Calculated properties

Formula; Symmetry; Case; Functional; Remark; Result
Cu₂MgSnTe₄; I4̄; holes; r²SCAN with spin–orbit coupling; The undoped crystal's own electrons and holes change the coefficient by 10 μV/K or more up to 10¹⁹ per cm³ at 300 K, up to 10²⁰ at 600 K and up to 10²⁰ at 900 K, and the second set's often at heavier doping and lower temperature too. Those values, of which some even have their sign reversed, hang on the gap, and on giving electrons and holes the same relaxation time. r2SCAN usually makes a gap too narrow. HSE06 gives these bands a gap of 0.54 eV; "peak τ-scaled power factor σS²/τ at 300 K 5.2 ×10¹⁰ W/(m K² s); peak τ-scaled power factor σS²/τ at 600 K 19 ×10¹⁰ W/(m K² s); peak τ-scaled power factor σS²/τ at 900 K 37 ×10¹⁰ W/(m K² s)"
Ge₂MgTe₃; Immm; -; r²SCAN+rVV10; -; formation energy from the elements -0.33 eV atom⁻¹